{"compound": "CNNbTa", "space_group": "R-3m", "method": "PET-OMat-S (machine-learned potential)", "G_VRH [GPa]": 137.2, "aggregate Young's modulus Y (VRH) [GPa]": 356.0, "elastic stiffness c11 [GPa]": 482.5, "elastic stiffness c12 [GPa]": 192.2, "elastic stiffness c13 [GPa]": 201.0, "elastic stiffness c33 [GPa]": 482.2}
{"compound": "BeMnSe2", "space_group": "I-42d", "method": "SevenNet-0 (machine-learned potential)", "G_VRH [GPa]": 23.54, "aggregate Young's modulus Y (VRH) [GPa]": 62.11, "νH": 0.319, "longitudinal acoustic velocity (polycrystalline average) [km s⁻¹]": 4.477, "shear sound speed (polycrystalline) [km s⁻¹]": 2.308, "elastic-constant Debye temperature TD [K]": 279.6}
{"compound": "PtNiGeSi", "space_group": "P4mm", "method": "PET-OMat-S (machine-learned potential)", "G_VRH [GPa]": 45.44, "aggregate Young's modulus Y (VRH) [GPa]": 123.8, "elastic stiffness c11 [GPa]": 157.9, "elastic stiffness c12 [GPa]": 133.1, "elastic stiffness c13 [GPa]": 125.5, "elastic stiffness c33 [GPa]": 311.9}
{"compound": "Cl4MnSr", "space_group": "P2/m", "system": "lattice parameters set to CaMnCl4 values", "method": "rev-vdW-DF2", "G_VRH [GPa]": 11.31, "aggregate Young's modulus Y (VRH) [GPa]": 29.86, "largest on-site spin moment [μB]": 4.418, "νH": 0.321}
{"compound": "Mg2ZnAs2", "space_group": "Ibam", "method": "PET-OMat-S (machine-learned potential)", "G_VRH [GPa]": 26.57, "aggregate Young's modulus Y (VRH) [GPa]": 68.87, "νH": 0.296, "longitudinal acoustic velocity (polycrystalline average) [km s⁻¹]": 4.597, "shear sound speed (polycrystalline) [km s⁻¹]": 2.475, "elastic-constant Debye temperature TD [K]": 302.1}
{"compound": "Bi2O4Sr3Te2", "space_group": "R-3m", "method": "SevenNet-l3i5+D3(BJ) (machine-learned potential)", "G_VRH [GPa]": 24.10, "aggregate Young's modulus Y (VRH) [GPa]": 64.37, "elastic stiffness c11 [GPa]": 105.8, "elastic stiffness c12 [GPa]": 58.78, "elastic stiffness c13 [GPa]": 43.93, "elastic stiffness c33 [GPa]": 87.80}
{"compound": "C3Ga5N", "space_group": "P6_3mc", "system": "lattice parameters set to Al5C3N values", "method": "PBEsol", "G_VRH [GPa]": 112.2, "aggregate Young's modulus Y (VRH) [GPa]": 285.1, "elastic stiffness c11 [GPa]": 371.2, "elastic stiffness c12 [GPa]": 150.5, "elastic stiffness c13 [GPa]": 102.8}
{"compound": "AuC4CuRb2", "space_group": "P4/mmm", "method": "BEEF-vdW", "G_VRH [GPa]": 14.08, "aggregate Young's modulus Y (VRH) [GPa]": 36.37, "elastic stiffness c11 [GPa]": 25.18, "elastic stiffness c12 [GPa]": 11.68, "elastic stiffness c13 [GPa]": 0.78}
{"compound": "Al2CoFe4", "space_group": "R-3m", "method": "EAM (force field)", "G_VRH [GPa]": 65.58, "aggregate Young's modulus Y (VRH) [GPa]": 169.6, "elastic stiffness c11 [GPa]": 249.3, "elastic stiffness c12 [GPa]": 96.12, "elastic stiffness c13 [GPa]": 74.15, "elastic stiffness c33 [GPa]": 244.2}
{"compound": "B3N2As", "space_group": "R32", "method": "r2SCAN+rVV10", "G_VRH [GPa]": 37.73, "aggregate Young's modulus Y (VRH) [GPa]": 92.85, "elastic stiffness c11 [GPa]": 339.0, "elastic stiffness c12 [GPa]": 45.02, "elastic stiffness c13 [GPa]": 6.97}
{"compound": "MgSe2Zn", "space_group": "I-42d", "method": "MACE-MPA-0 (machine-learned potential)", "G_VRH [GPa]": 20.66, "aggregate Young's modulus Y (VRH) [GPa]": 54.51, "elastic stiffness c11 [GPa]": 66.43, "elastic stiffness c12 [GPa]": 42.29, "elastic stiffness c13 [GPa]": 42.45, "elastic stiffness c33 [GPa]": 65.69}
{"compound": "AgK5O2Te", "space_group": "P4/mmm", "method": "PET-MAD-S 1.6 (machine-learned potential)", "G_VRH [GPa]": 9.93, "aggregate Young's modulus Y (VRH) [GPa]": 26.23, "elastic stiffness c11 [GPa]": 44.22, "elastic stiffness c12 [GPa]": 10.27, "elastic stiffness c13 [GPa]": 14.82, "elastic stiffness c33 [GPa]": 53.13}
{"compound": "AuNi3S", "space_group": "Pm-3m", "method": "PBEsol", "G_VRH [GPa]": 35.79, "aggregate Young's modulus Y (VRH) [GPa]": 99.96, "elastic stiffness c11 [GPa]": 356.7, "elastic stiffness c12 [GPa]": 63.13, "elastic stiffness c44 [GPa]": 5.78, "νH": 0.397}
{"compound": "Mo2NiCuAl4", "space_group": "Amm2", "method": "PET-OMat-S (machine-learned potential)", "remark": "doubtful: the cell is unstable against strain in DFT", "G_VRH [GPa]": 37.77, "aggregate Young's modulus Y (VRH) [GPa]": 104.6, "νH": 0.385, "longitudinal acoustic velocity (polycrystalline average) [km s⁻¹]": 5.663, "shear sound speed (polycrystalline) [km s⁻¹]": 2.453, "elastic-constant Debye temperature TD [K]": 342.6}
{"compound": "O8Ta2TiY", "space_group": "P2", "method": "SevenNet-0 (machine-learned potential)", "G_VRH [GPa]": 49.02, "aggregate Young's modulus Y (VRH) [GPa]": 132.9, "νH": 0.356, "longitudinal acoustic velocity (polycrystalline average) [km s⁻¹]": 5.592, "shear sound speed (polycrystalline) [km s⁻¹]": 2.646, "elastic-constant Debye temperature TD [K]": 383.1}
{"compound": "AuO2P", "space_group": "Pm", "method": "rev-vdW-DF2", "G_VRH [GPa]": 25.42, "aggregate Young's modulus Y (VRH) [GPa]": 64.16, "νH": 0.262}
{"compound": "Ba2Bi2Mg", "space_group": "Cmc2_1", "method": "PET-OMat-S (machine-learned potential)", "G_VRH [GPa]": 13.49, "aggregate Young's modulus Y (VRH) [GPa]": 34.26, "νH": 0.270, "longitudinal acoustic velocity (polycrystalline average) [km s⁻¹]": 2.729, "shear sound speed (polycrystalline) [km s⁻¹]": 1.533, "elastic-constant Debye temperature TD [K]": 146.7}
{"compound": "MgSe4Zn3", "space_group": "P-4m2", "system": "lattice parameters set to CdZn3Se4 values", "method": "PET-OMat-S (machine-learned potential)", "G_VRH [GPa]": 23.96, "aggregate Young's modulus Y (VRH) [GPa]": 61.39, "elastic stiffness c11 [GPa]": 84.82, "elastic stiffness c12 [GPa]": 18.35, "elastic stiffness c13 [GPa]": 36.10, "elastic stiffness c33 [GPa]": 69.65}
{"compound": "Ac2FeNaO6", "space_group": "Fm-3m", "method": "PBEsol", "remark": "not the ground state", "G_VRH [GPa]": 72.97, "aggregate Young's modulus Y (VRH) [GPa]": 188.2, "elastic stiffness c11 [GPa]": 287.1, "elastic stiffness c12 [GPa]": 80.11, "elastic stiffness c44 [GPa]": 57.57, "largest on-site spin moment [μB]": 2.256}
{"compound": "As4CdGa2Pb", "space_group": "I-42m", "method": "r2SCAN", "G_VRH [GPa]": 30.73, "aggregate Young's modulus Y (VRH) [GPa]": 78.53, "elastic stiffness c11 [GPa]": 85.72, "elastic stiffness c12 [GPa]": 45.73, "elastic stiffness c13 [GPa]": 44.64, "elastic stiffness c33 [GPa]": 88.49}
{"compound": "NbRu5Al4", "space_group": "P4/mmm", "method": "PET-OMat-S (machine-learned potential)", "G_VRH [GPa]": 99.89, "aggregate Young's modulus Y (VRH) [GPa]": 256.9, "elastic stiffness c11 [GPa]": 318.2, "elastic stiffness c12 [GPa]": 142.9, "elastic stiffness c13 [GPa]": 137.4, "elastic stiffness c33 [GPa]": 328.9}
{"compound": "AlC2Cr2Zr", "space_group": "P6_3/mmc", "system": "lattice parameters set to TiCr2AlC2 values", "method": "PET-OMat-S (machine-learned potential)", "G_VRH [GPa]": 137.3, "aggregate Young's modulus Y (VRH) [GPa]": 343.5, "elastic stiffness c11 [GPa]": 390.8, "elastic stiffness c12 [GPa]": 142.5, "elastic stiffness c13 [GPa]": 160.4, "elastic stiffness c33 [GPa]": 362.8}
{"compound": "BiO6SbSr2", "space_group": "C2/m", "method": "SevenNet-l3i5 (machine-learned potential)", "G_VRH [GPa]": 41.76, "aggregate Young's modulus Y (VRH) [GPa]": 112.6, "νH": 0.348, "longitudinal acoustic velocity (polycrystalline average) [km s⁻¹]": 5.232, "shear sound speed (polycrystalline) [km s⁻¹]": 2.527, "elastic-constant Debye temperature TD [K]": 340.7}
{"compound": "Cr2Os", "space_group": "Fd-3m", "method": "PET-OMat-S (machine-learned potential)", "G_VRH [GPa]": 121.2, "aggregate Young's modulus Y (VRH) [GPa]": 317.7, "elastic stiffness c11 [GPa]": 428.3, "elastic stiffness c12 [GPa]": 205.8, "elastic stiffness c44 [GPa]": 128.3, "νH": 0.311}